First-principles data

formula; space group; system; functional; remark; result
clean (110) surface of molybdenum; -; "band of the rock of CH3 bonded to Al (the lower in wavenumber of 2 such; one mode per cell) at the reacting site after the step AlHMe2 → AlMe2* + H*, simulation cell of 1.1 nm²"; rev-vdW-DF2; "not checked against measurements; the product may have lower forms"; infrared intensity (per cell, field normal to the surface) 0.2 km/mol
acid hydrolysis of the Si–O bond in the SiO₂ cluster model SiF₃-OSiH₃ by aqueous H₃O⁺; -; extra explicit waters: 6, etchant: 1 M, mechanism: associative; r2SCAN-D4/SMD//B3LYP-D4; "this method missed its lab check; in ωB97M-V/SMD it lies below a neighboring minimum, so is no barrier from that side; probably too high, as the hydronium must stay beside the bond"; Gibbs energy of the second transition state relative to the separated reactants (H transfer, 25 °C) 14.7 kJ/mol
IrCl(CO)₃* → IrCl(CO)₂* + CO* on Cl-precovered (5.9 nm⁻²) Al/Ir-terminated IrAl(110); -; A = 1.02 nm²; RPBE//rev-vdW-DF2; "the layer rearranges into a higher form than its reference, and a lower one may exist; an adsorbed state may be short-lived; the surface itself rearranges; further bonds break past the saddle; the reactant is unbound in this method, so this means little"; activation barrier from the adsorbed reactant 0.40 eV
cubic C; Fd-3m, no. 227; Nb_C, charge 0, spin 1/2, about D2d symmetry, nucleus: C with 4 C at 1.50 to 1.56 Å, 2.57 Å from the atom with the most spin, mean of 4 alike; DD-PBE0 on HSE06 geometries; -; "isotropic ¹³C hyperfine coupling a -0.96 MHz; axial ¹³C hyperfine coupling b (A∥ = a + 2b) 0.76 MHz; net spin on the atom (in its Voronoi cell) 0.005 electrons"
amorphous In-Ga oxide (In:Ga = 1:2); -; "O atom (bonded to 2 In and 1 Ga; 3.99 Å from the defect) at interstitial H (charge +1; as a hydroxyl; nearest metals Ga at 2.3 Å, Ga at 2.7 Å, In at 2.7 Å, Ga at 2.8 Å and Ga at 2.9 Å)"; r2SCAN; "not checked against measurements; a learned potential made the glass; includes a lasting rearrangement of the glass; without the cell's charged background, about 0.2 eV higher per unit of positive charge; with the core hole its sign may differ"; "initial-state O 1s binding-energy shift (relative to its element's mean in the defect-free film) -0.08 eV; initial-state O 1s binding-energy shift (relative to the same atom without the defect) 0.07 eV"
NbCl₅ adsorbed at the bare (-111) face of monoclinic HfO₂; -; coverage 0.76 per nm², reacted: split into NbCl4 (on Hf and O) and Cl (on Hf), 1 Nb-Cl bond opened; HSE06-D3//r2SCAN+rVV10; "not checked against measurements; other products may be lower"; reactive adsorption energy from the gas (negative if exothermic) -4.04 eV
F-terminated α-Al₂O₃(0001) (15.3 F/nm²); -; "ligand transfer F* + AlCl(CH3)2 → CH3* + AlFCl(CH3), which hands CH3 to a top Al atom (originally bonded to 3 O and 3 F; already with 1 CH3 in place of as many F), cell area 1.37 nm²"; HSE06-D3(BJ)//r2SCAN+rVV10; not checked against measurements; "adsorption energy before reaction (negative if bound) -0.56 eV; reaction energy (from the separated reactants to the separated products, in the surface's lowest form found) 1.18 eV"
mono-F-terminated Si(110), one F per top-layer Si; -; etch step Br(g) → Br (on its neighbour Si), with the surface's Si-Si parted (the first reaction of Br• near the Si-Si chain bond of (*Si)(*SiF)2SiF), cell area 1.25 nm²; HSE06-D3(BJ)//r2SCAN+rVV10; "not checked against measurements; without the halogen atom's spin-orbit coupling"; reaction energy (from the separated reactants to the product) -1.17 eV
amorphous phase of In-Ga-Zn-O with 3:2:1 cation stoichiometry; -; "O atom (bonded to 3 In and 1 Ga; 2.96 Å from the defect) at interstitial H (charge -1; as a hydroxyl; nearest metals Ga at 2.6 Å, In at 2.7 Å, In at 2.8 Å, In at 3.0 Å and In at 3.4 Å)"; r2SCAN; "such values missed their lab check; a learned potential made the glass; it may ionize in a larger cell; metals trap two of the electrons, and in HSE06 such forms are almost never as stable as charge +1"; "quadrupole coupling C_Q of ¹⁷O -2.32 MHz; field-gradient asymmetry η 0.69"
gaseous ZnCl(hmds); -; name: (bis(trimethylsilyl)amido)chlorozinc; binary-encounter-Bethe (BEB) theory on G0W0 levels//ωB97X-D3(BJ); this method missed its lab check; peak total electron-impact ionization cross section 33.7 Å²
α-cristobalite SiO2(101) with 4.9 single silanols per nm²; -; "reaction O-GaEt2* + NH2 → O-GaEt(CH2CH2)* + NH3 (hydrogen abstraction by a radical; following O-H* + GaEt3 → O-GaEt2* + C2H6; the grafted Ga is bonded to one O and one OH of the surface), 1.63 nm² cell"; HSE06-D3(BJ)//r2SCAN+rVV10; "not checked against measurements; no other adsorption site was searched"; adsorption energy before reaction (negative if bound) -0.53 eV
bare NiSi(010), in the setting Pnma, whose b is the shortest axis; -; C atom (bonded to 3 C and Ru) of intact adsorbed Ru(EtCp)2, coverage 0.44 per nm²; r2SCAN ΔSCF on r2SCAN+rVV10 geometries; "its lab check passed, but had no case like this; the thin slab distorts; the surface is metastable, as it has a lower form; partly dissociated, with a bond stretched by over 18%"; core-level C 1s binding energy (from the Fermi level, calibrated to one measured line) 284.75 eV
the reactant complex of the gas-phase oxidative addition Ru(CH2CHCHCH2)(CO)2 + CH3OH → RuH(CH2CHCHCH2)(CH3O)(CO)2; -; singlet; ωB97X-D3(BJ); -; "O-H distance (bond that the reaction breaks) 0.96 Å; O-H Mayer bond order (bond that the reaction breaks) 0.94; Ru-O distance (bond that the reaction forms) 2.28 Å; Ru-O Mayer bond order (bond that the reaction forms) 0.23; Ru-H distance (bond that the reaction forms) 2.66 Å; Ru-H Mayer bond order (bond that the reaction forms) 0.02"
F-precovered Ir(211) (11.0 F per nm²) with adsorbed IrF₆; -; A = 1.09 nm²; RPBE//rev-vdW-DF2; "a rough estimate, and no saddle; the path's top lies elsewhere"; energy to press the molecule through the layer, relative to the gas 0.66 eV
Si2N2O; -; recoiling N atom, sinoite structure, axes c < b < a, bonded to 3 Si, 200-atom cell at 0 K, kicked along [-0.82 0.89 1], 38° from pointing at a bonded neighbour, on a line that passes 1.0 Å from the O atom 2.5 Å ahead, one trajectory after a recoil of 20.6 eV; PBEsol on r2SCAN geometries; not checked against measurements; potential energy over the perfect crystal's (at the trajectory's highest frame) 15.49 eV
ZrN; Fm-3m; Ge on Zr's site; RPBE on r2SCAN geometries; not checked against measurements; solution energy (against bulk Ge and bulk Zr) 5.03 eV
short-circuited Hf(0001)/wurtzite ZnO(0001)/Hf(0001) capacitor; -; 8 cation planes thick, hcp Hf strained to fit the film, single domain, at the interface that the polarization points toward; r2SCAN+rVV10; "not checked against measurements; an interface reacted; the film reconstructed here"; "distance from the film's outermost cations to the electrode's first plane 3.13 Å; buckling of the electrode's first plane 0.00 Å; Bader charge of the nearer half of the electrode 12.18 e/nm²; mean Bader charge of the film's outermost O -1.36 e; greatest height of the film's O beyond its outermost cations 2.01 Å"
amorphous In-Ga oxide (In:Ga = 1:5); -; "Ga atom (bonded to 5 O; to 4 O without the defect; 4.00 Å from the defect) at interstitial H (charge +1; as a hydroxyl; nearest metals Ga at 2.4 Å, Ga at 2.5 Å, Ga at 2.9 Å, In at 3.0 Å and Ga at 3.1 Å)"; r2SCAN; "such values missed their lab check; a learned potential made the glass; includes a lasting rearrangement of the glass"; "quadrupole coupling C_Q of ⁷¹Ga -20.4 MHz; field-gradient asymmetry η 0.69"
free-standing Hf₀.₅Zr₀.₅O₂ slab (parent phase: polar orthorhombic Pca21, orientation: (011), cation layers: 8); -; [001] polar axis, layer-by-layer Hf/Zr ordering, peroxide-type O adsorption on both faces (3 added O per face per 37 Å²); one-shot HSE06 on r2SCAN+rVV10 orbitals and geometries; "not checked against measurements; the bare film is only metastable"; change in ionisation energy from the bare film (from the bulk band edge, mean of both faces) 2.11 eV
(110) surface of copper, initially bare, with 5.6 sulfur atoms added per square nanometer; -; recoil ejection of S from the surface, outermost S atom with 5 S-Cu bonds to the surface, recoil along the outward surface normal, 0.72 nm² cell, 0 K; r2SCAN molecular dynamics; not checked against measurements; "outward kinetic energy left to the S once it has escaped (estimated after a recoil of 5.351 eV) 0.15 eV; outward kinetic energy left to the S once it has escaped (estimated after a recoil of 7.299 eV) 2.18 eV"
amorphous oxide of In and Zn in the atomic ratio 5:1; -; "In atom (neighbours O at 2.05, 2.13, 2.15, 2.20, 2.30 and 2.34 Å; nearest metal In at 3.06 Å), defect-free, melt-quenched sample 5"; r2SCAN ΔSCF; "not checked against measurements; a learned potential made the glass"; core-level In 3d binding-energy shift (relative to its element's mean in the defect-free film) 0.03 eV
the gas-phase reaction WOF4(AsH3) → WOF4 + AsH3; -; -; a collision-limit estimate on ωB97M-V//PBE0-D3(BJ); "not checked against measurements; at the collision or kT/h limit"; log10 of an upper bound on the high-pressure rate constant in s⁻¹ (200 °C) 13.0
TiN(111) with a full layer of O on the sites of the next N layer and H on one O in three; -; "band of the Mo-Cl stretch of Cl bonded to Mo (mixed with the motion of the slab's own bonds; one mode per cell) at the reacting site after the step O-H* + MoO2Cl2 → O-MoO2Cl* + HCl, simulation cell of 0.9 nm²"; rev-vdW-DF2; "not checked against measurements; an idealized termination; the product may have lower forms"; infrared intensity (per cell, field normal to the surface) 23 km/mol
amorphous phase of In-Ga-Zn-O with 2:3:1 cation stoichiometry; -; Ga atom (bonded to 5 O at 1.88 to 2.01 Å), defect-free, melt-quenched sample 8; r2SCAN with semicore states; "such values missed their lab check; a learned potential made the glass; the sign means little, as η is near 1"; quadrupole coupling C_Q of ⁷¹Ga 10.9 MHz
single manganese atom on the (111) face of gold; -; -; RPBE; the same calculation in r2SCAN+rVV10 missed its lab check on metal adatoms; adsorption energy from the free atom (negative if bound) -2.164 eV
gas-phase dissociative ionization e⁻ + Co(EtCp)(OH) → Co(EtCp) + OH⁺ + 2 e⁻; -; -; ωB97M-V//ωB97X-D3(BJ); not checked against measurements; thermochemical threshold energy at 0 K 17.21 eV
amorphous oxide of In and Zn in the atomic ratio 1:2; -; O atom (bonded to 2 In and 2 Zn at 1.93 to 2.25 Å), defect-free, melt-quenched sample 3; r2SCAN with semicore states; "such values missed their lab check; a learned potential made the glass"; quadrupole coupling C_Q of ¹⁷O -1.52 MHz
amorphous Ga-Zn oxide (Ga:Zn = 1:2); -; "Ga atom (bonded to 4 O; 3.04 Å from the defect) at an O vacancy (charge 0; the missing O was bonded to 1 Ga and 2 Zn; nearest metals Ga at 1.5 Å, Zn at 1.5 Å, Zn at 1.9 Å, Ga at 3.0 Å and Zn at 3.3 Å)"; r2SCAN; "not checked against measurements; a learned potential made the glass; with the core hole its sign may differ"; "initial-state Ga 1s binding-energy shift (relative to its element's mean in the defect-free film) -0.03 eV; initial-state Ga 1s binding-energy shift (relative to the same atom without the defect) 0.16 eV"
Pca2₁ Hf₀.₅Zr₀.₅O₂:N (3.12% anion-site substitution, 1.56% of O sites vacant for charge compensation); -; 0% biaxially strained (111) film, disorder represented by a single Hf₁₆Zr₁₆O₆₁N₂ SQS, concerted polarization flip via Pbcm as the oxygens pass between cations from one side of their plane to the other; HSE06 on r2SCAN+rVV10 geometries; -; calculated band gap (at the transition state) 4.12 eV
one hydrogen atom introduced into the amorphous Ru₇₀Ta₃₀ structure; -; single-cell result, rate-determining transition state of the easiest path percolating through the periodic cell, local environment Ru 1.70, Ru 1.76, Ta 1.98 Å, without zero-point energy; r2SCAN; "this method missed its lab check on diffusion barriers; for H in metallic glasses such barriers are mostly above the measured ones; a learned potential made the glass"; "activation energy of permeation (per atom, from H2 gas) 0.34 eV; activation energy of diffusion 0.62 eV"
trigonal tin sulfide (SnS₂); P-3m1, no. 164; 1T, tension along [0001], other stresses relaxed; rev-vdW-DF2; -; "true tensile stress (at 12.5% tensile strain) 1.34 GPa; true tensile stress (at 15% tensile strain) 1.31 GPa; true tensile stress (at 17.5% tensile strain) 1.28 GPa"
interstitial H near the interface of Al2O3 on 4H-SiC(0001); -; 4.6 Å into the amorphous Al2O3 from interface 2, the C face, (000-1), of 4H-SiC against Al2O3, bonded to 1 O at charge +1, bonded to 1 O at charge -1; HISS; "one site in one model; includes a wider rearrangement of the stack; involves a charge that breaks a bond of the interface's own; the H stays a proton, with its electrons on the stack's own atoms; not converged with the cell's size; its depth differs with its charge; the same calculation in HSE06 missed its lab check"; transition level above valence band of 4H-SiC (+1/-1) 1.03 eV